Computed values

crystal	space group	system	functional	ionization energy [eV]
Na<sub>2</sub>CN<sub>2</sub>(100) surface	C2/m, #12	film thickness 14.2 Å	DFT (LDA)	4.35